rev-vdW-DF2 gives IrI₃ on the Al/Ir-terminated (110) surface of IrAl (remark: some starts fell apart, so it may be short-lived) a shortest Ir–Al bond length between adsorbate and surface of 2.38 Å, a shortest bond between an Ir atom of the adsorbate and an Ir atom of the surface of 2.92 Å, a shortest I–Ir bond length between adsorbate and surface of 2.75 Å, a shortest I–Al bond length between adsorbate and surface of 3.05 Å and a longest Ir-I bond length in the adsorbate of 2.87 Å.